Calculated properties

| crystal | symmetry | case | theory | remark | result |
|---|---|---|---|---|---|
| (110) MoCu surface | P4/mmm | film thickness 7.2 Å | r2SCAN | - | average distance from each atom to its closest neighbor 2.488 angstrom; slab thickness between the outermost nuclei 5.349 angstrom; closest atom–atom distance 2.454 angstrom |
| (111) Rb2ReCl6 surface | Fm-3m | film thickness 23.0 Å | HSE06 | not the ground state | average distance from each atom to its closest neighbor 2.628 angstrom; slab thickness between the outermost nuclei 20.41 angstrom; closest atom–atom distance 2.353 angstrom |
| (110) Ir5Pt surface | P4/mmm | film thickness 3.8 Å | r2SCAN | - | average distance from each atom to its closest neighbor 2.585 angstrom; slab thickness between the outermost nuclei 1.924 angstrom; closest atom–atom distance 2.562 angstrom |
| (100) Mg2Pd5Al surface | Pbam | film thickness 8.1 Å | r2SCAN | - | average distance from each atom to its closest neighbor 2.563 angstrom; slab thickness between the outermost nuclei 7.111 angstrom; closest atom–atom distance 2.488 angstrom |
| YSc4Pd5 | P4/mmm | (110) surface, 4.7 Å film | r2SCAN | - | average distance from each atom to its closest neighbor 2.662 angstrom; slab thickness between the outermost nuclei 2.619 angstrom; closest atom–atom distance 2.624 angstrom |
| Hf2PdSi2 | C2/m | (100) surface, 13.4 Å film | r2SCAN | - | average distance from each atom to its closest neighbor 2.526 angstrom; slab thickness between the outermost nuclei 12.70 angstrom; closest atom–atom distance 2.334 angstrom |
| (100) MgHf2Ni2 surface | P4/mbm | film thickness 14.4 Å | r2SCAN | - | average distance from each atom to its closest neighbor 2.609 angstrom; slab thickness between the outermost nuclei 12.95 angstrom; closest atom–atom distance 2.500 angstrom |
| Mg3V2O8 (magnesium orthovanadate) | R-3m | (0001) slab, film thickness 9.1 Å | HSE06 | - | average distance from each atom to its closest neighbor 1.729 angstrom; slab thickness between the outermost nuclei 6.941 angstrom; closest atom–atom distance 1.661 angstrom |
| (001) Pt5P2 surface | C2/c | film thickness 3.7 Å | r2SCAN | - | average distance from each atom to its closest neighbor 2.189 angstrom; slab thickness between the outermost nuclei 3.135 angstrom; closest atom–atom distance 2.169 angstrom |
| (11-20) BaIr2PdGa4 surface | R-3m | film thickness 10.6 Å | r2SCAN | - | average distance from each atom to its closest neighbor 2.623 angstrom; slab thickness between the outermost nuclei 9.154 angstrom; closest atom–atom distance 2.472 angstrom |
| EuPd3 | - | (111) film, about 7 Å thick, with Sc for the outermost Eu | PBEsol | - | average distance from each atom to its closest neighbor 2.772 angstrom; out-of-plane distance between the outermost atoms 4.551 angstrom; nearest-neighbour distance from a substitution site to the rest of the slab 2.708 angstrom |
| (101) Fe2Co2Pd surface | I4/mmm | film thickness 10.9 Å | PBEsol | - | average distance from each atom to its closest neighbor 2.384 angstrom; slab thickness between the outermost nuclei 9.912 angstrom; closest atom–atom distance 2.310 angstrom |
| VP4 (vanadium tetraphosphide) | C2/m | (001) slab, film thickness 9.8 Å | r2SCAN | - | average distance from each atom to its closest neighbor 2.177 angstrom; slab thickness between the outermost nuclei 8.285 angstrom; closest atom–atom distance 2.074 angstrom |
| (10-10) Pt2Pd7 surface | P-62m | film thickness 6.6 Å | r2SCAN | - | average distance from each atom to its closest neighbor 2.656 angstrom; slab thickness between the outermost nuclei 4.563 angstrom; closest atom–atom distance 2.627 angstrom |
| MgPt2In | - | (100)-oriented film, approximately 8 Å in thickness, {110}-oriented in the parent tetragonal frame, tin in place of the outermost indium | PBEsol | - | average distance from each atom to its closest neighbor 2.721 angstrom; out-of-plane distance between the outermost atoms 6.789 angstrom; nearest-neighbour distance from a substitution site to the rest of the slab 2.695 angstrom |
| (101) LuPb2 surface | I4/mmm | film thickness 10.9 Å | r2SCAN | - | average distance from each atom to its closest neighbor 3.216 angstrom; slab thickness between the outermost nuclei 9.365 angstrom; closest atom–atom distance 3.163 angstrom |